r²SCAN predicts that a (001)-oriented surface of tetragonal SrWO4 (8.9 Å slab) has an ionization potential of 7.56 eV.